DFT results

formula, case, functional, remark, smallest-magnitude principal value of the ¹⁹⁵Pt hyperfine tensor [MHz], middle-magnitude principal ¹⁹⁵Pt HFCC [MHz], ¹⁹⁵Pt hyperfine A-tensor eigenvalue of greatest magnitude [MHz], core contribution to the ¹⁹⁵Pt Fermi-contact term (A_1c) [MHz]
zinc(II) oxide, "platinum-for-zinc substitution (Pt_Zn), charge -1, spin 1/2, about Cs symmetry, nucleus: Pt with 3 O at 2.04 to 2.29 Å and 2 Zn at 2.67 to 2.68 Å, part of the defect and with the most spin", HSE, "transition-metal guests' couplings missed their lab check; much of the isotropic part may be the PAW potential's error; the orbital term is left out, and may be large", 3705, 4157, 4379, -909